Simulation summary

1. Ta2MoS4Se2 (space group P-6m2), -1.5% biaxial strain in the (0001) plane: HSE06 hybrid DFT theoretical energy band gap 0.0 eV